Simulation summary

ZrTiBr (P-3m1) by rev-vdW-DF2 → magnetization M 0.0 μB per atom
BeVAsO6 (P1) by DFT-r2SCAN → magnetization M 0.0 μB per atom
Y2In (Pnma) by DFT-PBE → magnetization M 0.0 μB per atom
PtCuGa (Pnma) by DFT-r2SCAN → magnetization M 0.0 μB per atom
Cs2KSi2O3(OH)5 (Cm) by DFT-r2SCAN → magnetization M 0.0 μB per atom
Pb2ZrO6 (P-31m) by HSE06+D3 → magnetization M 0.0 μB per atom
Rb2KTaSe4 (Cmc21) by DFT-r2SCAN → magnetization M 0.0 μB per atom
CuBe3 (P-4m2) by DFT-PBE → magnetization M 0.0 μB per atom
ScPtGe (P63/mmc) by DFT-r2SCAN → magnetization M 0.0 μB per atom
Mn7V4O16(OH)3 (P63mc) by r2SCAN+U+rVV10 (remark: the magnetic order is undecided) → magnetization M 1.0 μB per atom
Cs2SnI2Cl2 (I4/mmm) by DFT-HSE06 → magnetization M 0.0 μB per atom
Ag2InAlSe4 (Pc) by r2SCAN+rVV10 → magnetization M 0.0 μB per atom
ScTa2N3 (P63/mmc) by DFT-r2SCAN → magnetization M 0.0 μB per atom
Li2CdGe (P-3m1) by DFT-r2SCAN → magnetization M 0.0 μB per atom
UO2Br2 (Pnma) by r2SCAN+U → magnetization M 0.0 μB per atom
Rb2RuTaO6 (Imm2) by r2SCAN+rVV10 → magnetization M 0.0 μB per atom
double perovskite Ba2CdWO6 (Fm-3m) by r2SCAN+U → magnetization M 0.0 μB per atom
Ti3Mo2S2 (Imm2) by DFT-r2SCAN (remark: the magnetic order is undecided) → magnetization M 0.1 μB per atom
Y2Os3B5 (C2) by DFT-PBE → magnetization M 0.0 μB per atom
KV2OF5 (Imma) by r2SCAN+rVV10 → magnetization M 0.4 μB per atom
LiCr5S8 (P-1) by DFT-r2SCAN → magnetization M 0.0 μB per atom
Ba4Fe5O11 (P1) by r2SCAN+U → magnetization M 0.0 μB per atom
LiYbAs (P-62m) by r2SCAN+rVV10 → magnetization M 0.0 μB per atom
LuSCl (P63mc) by r2SCAN+rVV10 → magnetization M 0.0 μB per atom